DFT results

Within PBEsol+DMFT, Co4CuAg (P4/nmm, tetragonal) (2 + 2 superlattice) is found to have a largest screened d-shell local moment in the paramagnetic phase of 1.030 μB, a largest unscreened (instantaneous) d-shell local moment of 1.673 μB and a quasiparticle mass enhancement factor m*/m_b of 2.874.
Within PBEsol+DMFT, Ti4CrMoCo2 (Pmma, orthorhombic) (2 + 2 superlattice) is found to have a largest screened d-shell local moment in the paramagnetic phase of 0.775 μB, a largest unscreened (instantaneous) d-shell local moment of 2.149 μB and a quasiparticle mass enhancement factor m*/m_b of 1.427.
Within PBEsol+DMFT, SrFeCoP2 (I-4m2, tetragonal) is found to have a largest screened d-shell local moment in the paramagnetic phase of 0.190 μB, a largest unscreened (instantaneous) d-shell local moment of 1.705 μB and a quasiparticle mass enhancement factor m*/m_b of 1.240.
Within PBEsol+DMFT, V3Ni (Pm-3n) is found to have a largest screened d-shell local moment in the paramagnetic phase of 0.314 μB, a largest unscreened (instantaneous) d-shell local moment of 1.906 μB and a quasiparticle mass enhancement factor m*/m_b of 1.370.
LaV2Si2C (P4/mmm, tetragonal) was studied in PBEsol+DMFT, where its largest screened d-shell local moment in the paramagnetic phase equals 0.368 μB, its largest unscreened (instantaneous) d-shell local moment equals 1.827 μB and its quasiparticle mass enhancement factor m*/m_b equals 1.362.
Mn2FeGe3 (Cmmm, orthorhombic) was studied in PBEsol+DMFT, where its largest screened d-shell local moment in the paramagnetic phase equals 1.731 μB and its largest unscreened (instantaneous) d-shell local moment equals 2.466 μB.
Within PBEsol+DMFT, Zr4CoIr (I422, tetragonal) is found to have a largest screened d-shell local moment in the paramagnetic phase of 0.183 μB, a largest unscreened (instantaneous) d-shell local moment of 1.457 μB and a quasiparticle mass enhancement factor m*/m_b of 1.070.
Within PBEsol+DMFT, HfZrNi2Ge4 (P4mm, tetragonal) is found to have a largest screened d-shell local moment in the paramagnetic phase of 0.094 μB, a largest unscreened (instantaneous) d-shell local moment of 0.994 μB and a quasiparticle mass enhancement factor m*/m_b of 1.174.
Within PBEsol+DMFT, CaNiPdGeSi (Pma2, orthorhombic) (2 + 2 superlattice) is found to have a largest screened d-shell local moment in the paramagnetic phase of 0.046 μB, a largest unscreened (instantaneous) d-shell local moment of 0.965 μB and a quasiparticle mass enhancement factor m*/m_b of 1.077.
FeCo2Zn (Fm-3m) was studied in PBEsol+DMFT, where its largest screened d-shell local moment in the paramagnetic phase equals 2.443 μB and its largest unscreened (instantaneous) d-shell local moment equals 2.677 μB.
Within PBEsol+DMFT, Mn2Rh2Co2AlGa (P-4m2, tetragonal) (1 + 1 superlattice) is found to have a largest screened d-shell local moment in the paramagnetic phase of 3.602 μB and a largest unscreened (instantaneous) d-shell local moment of 3.759 μB.
Ni3Pd3Cd2 (P-3m1, trigonal) (2 + 2 superlattice) was studied in PBEsol+DMFT, where its largest screened d-shell local moment in the paramagnetic phase equals 0.425 μB, its largest unscreened (instantaneous) d-shell local moment equals 1.005 μB and its quasiparticle mass enhancement factor m*/m_b equals 2.705.